Calculated properties

Within r²SCAN, GaPdNiTi in F-43m is found to have a bulk modulus of 176 GPa.
Within r²SCAN+rVV10, C in P63/mmc is found to have a reflectance (450 nm) of 23 %, a reflectance (550 nm) of 23 %, a reflectance (633 nm) of 24 % and a reflectance (650 nm) of 24 %.
Sn3PbBr8 in R-3m was studied in r²SCAN+rVV10, where its electrons per atom (filled shells, Pb 6s) equals 2.0, its band centre from the valence band top (filled shells, Pb 6s) equals -6.97 eV, its electrons per atom (filled shells, Pb 6p) equals 1.4, its electrons per atom (filled shells, Sn 5s) equals 2.0, its band centre from the valence band top (filled shells, Sn 5s) equals -4.95 eV and its electrons per atom (filled shells, Sn 5p) equals 1.4.
Al2In5Sc4 in P2/m was studied in r²SCAN, where its volume equals 22 Å³ per atom.
The Mössbauer hyperfine parameters of 237Np in NpFe2CaO6 in P1 was studied in r²SCAN, where its isomer shift against NpAl2 (Np) equals -54 mm/s.
Within r²SCAN+U shifted to the HSE06 gap, Tl2AgUBr8 in P2/m is found to have a refractive index at long wavelengths of 2.02, an electronic permittivity of 4.07, a refractive index at 589 nm of 2.13, a birefringence at long wavelengths of 0.130, a birefringence at 589 nm of 0.157 and an onset of direct absorption at 1 per μm of 1.82 eV.
PbAgRb2F6 in Fm-3m was studied in r²SCAN, where its electrons per atom (filled shells, Rb 4p) equals 6.0, its band centre from the Fermi level (filled shells, Rb 4p) equals -10.37 eV, its electrons per atom (filled shells, Ag 4d) equals 9.6, its band centre from the Fermi level (filled shells, Ag 4d) equals -2.17 eV, its electrons per atom (filled shells, Pb 6s) equals 1.6 and its band centre from the Fermi level (filled shells, Pb 6s) equals -5.96 eV.
Within r²SCAN, ZnAg3Y2 in Pmm2 (remark: metallic, and in good metals electrons carry most of the heat) is found to have a bulk over shear modulus of 3.48, a longitudinal sound speed of 3.69 km/s, a transverse sound speed of 1.68 km/s, a mean sound speed of 1.90 km/s, a Debye temperature of 203 K and a minimum lattice thermal conductivity of 0.51 W/(m K).
Within r²SCAN+rVV10 shifted to the HSE06 gap, Ca4SbTe2I in I4/mmm is found to have a calculated onset above band gap of 0.20 eV, an onset of direct absorption at 10 per μm of 2.66 eV, a direct absorption at 589 nm of 2.3 per μm and an efficiency of an ideal solar cell 0.5 μm thick by direct absorption of 20.1 %.
Within r²SCAN, RhNiSc2 in P4/mmm is found to have a shear modulus of 48.2 GPa, a Young's modulus of 129 GPa, a Poisson ratio of 0.34, a density of 6.47 g/cm³, a hydrostatic bulk modulus of 132 GPa and a universal anisotropy index of 0.33.
Within r²SCAN+rVV10, ThTl3Sb3Se8 in R-3m is found to have a formation energy of -0.7 eV per atom.
Mo6PbS8 in R-3 was studied in r²SCAN, where its mean Bader charge (Pb) equals 1.20 e, its mean Bader charge (Mo) equals 1.03 e and its mean Bader charge (S) equals -0.92 e.
Within r²SCAN, La2CuAg in Pmc21 is found to have an absorption of a small sphere in water (400 to 700 nm) of 26 μm²/μm³ and an absorption of a small sphere in water (700 to 1350 nm) of 4.5 μm²/μm³.
Within r²SCAN, SnScBa in P4/nmm is found to have an electrons per atom (filled shells, Ba 5p) of 6.0, a band centre from the Fermi level (filled shells, Ba 5p) of -14.27 eV, an electrons per atom (filled shells, Sc 3d) of 1.8, a band centre from the Fermi level (filled shells, Sc 3d) of -1.19 eV, an electrons per atom (filled shells, Sn 5s) of 1.6 and a band centre from the Fermi level (filled shells, Sn 5s) of -7.13 eV.
BiAlY4 in F-43m was studied in r²SCAN, where its quadrupole coupling size (Bi) equals 280 MHz and its highest NQR line (Bi) equals 46.6 MHz.
Within r²SCAN, AlNi9Zr2 in P4/mmm is found to have a log moment slope with log volume of 1.64 and a hydrostatic bulk modulus of 191 GPa.
Within r²SCAN shifted to the HSE06 gap + spin-orbit coupling, Ba2InAsTe5 in Cmc21 is found to have a calculated onset above band gap of 0.27 eV, an onset of direct absorption at 10 per μm of 1.83 eV, a direct absorption at 589 nm of 19 per μm and an efficiency of an ideal solar cell 0.5 μm thick by direct absorption of 25.8 %.
NaAgCa2Br6 in R3 was studied in r²SCAN+rVV10, where its formation energy equals -1.8 eV per atom.
GaCdRbF6 in Imma was studied in r²SCAN, where its energy above hull equals 19 meV/atom, its cohesive energy equals 3.93 eV/atom and its density equals 4.53 g/cm³.
RuLiKF6 in P312 was studied in r²SCAN, where its volume equals 15 Å³ per atom.
Within r²SCAN, PbTiO3 in Cc is found to have an electrons per atom (filled shells, Pb 6s) of 1.7, a band centre from the valence band top (filled shells, Pb 6s) of -5.44 eV, an electrons per atom (filled shells, Pb 6p) of 1.0, a band centre from the valence band top (filled shells, Pb 6p) of -2.69 eV, an electrons per atom (filled shells, Ti 3d) of 2.0 and a band centre from the valence band top (filled shells, Ti 3d) of -3.08 eV.
Within r²SCAN, Zr2GdF11 in Ibam is found to have a nearest neighbours (Zr–F) of 2.04 Å and a nearest neighbours (Gd–F) of 2.31 Å.
Within r²SCAN+rVV10, TiTeSe in P21/m is found to have a plasma frequency of 1.81 eV, a rms Fermi velocity of 3.46 ×10⁵ m/s, a resistivity times mean free path of 57.3 ×10⁻¹⁶ Ω m², a lowest plasma frequency of 0.79 eV, a highest plasma frequency of 2.20 eV and a resistivity times mean free path along best axis of 41.2 ×10⁻¹⁶ Ω m².
Within r²SCAN, RuMn3Sc2 in C2/m is found to have a plasma frequency of 3.06 eV, a rms Fermi velocity of 3.05 ×10⁵ m/s, a resistivity times mean free path of 17.7 ×10⁻¹⁶ Ω m², a lowest plasma frequency of 2.82 eV, a highest plasma frequency of 3.39 eV and a resistivity times mean free path along best axis of 13.6 ×10⁻¹⁶ Ω m².